DFT results

HSE06 predicts that a (001) surface slab of TaPd2 (approximately 12 Å thick, with Pt on the outermost Pd sites) has a density of states within about 0.2 eV of the Fermi level of 0.526 states/eV per atom.